First-principles data

At the r2SCAN+rVV10 level, Co3In3P4 (space group P21/m) shows a V/N of 16.4 Å^3/atom.
According to r2SCAN+rVV10, YInMo3O8 (space group R-3m, #166) has an elastic shear modulus of 39.2 GPa and an E of 96.7 GPa.
At the r²SCAN level, CuInO (space group P-3) shows a V/N of 14.1 Å^3/atom.
At the r²SCAN level, EuYBiAuO6 (space group P1) (remark: the magnetic order is undecided) shows a maximum local moment m_max of 5.98 μB, a saturation magnetization of 0.00 T and a magnetic energy difference ΔE = E_other − EFM (lowest-energy other order) of -0.6 meV per magnetic atom.
At the r²SCAN level, Ni2Co2SeS7 (space group Pm) shows a bulk elastic modulus of 102 GPa.
According to r²SCAN, AlPSe4 (space group I-4, #82) has a mass per unit volume of 3.86 g cm⁻³, an energy relative to competing phases of 14 meV atom⁻¹ and a cohesive energy per atom of 3.33 eV atom⁻¹.
According to r²SCAN, SnGeC (space group Cmmm, #65) has a formation energy per atom of 0.07 eV atom⁻¹.
According to r²SCAN, Sr3Al2S6 (space group Pbam) has a V/N of 24.8 Å^3/atom.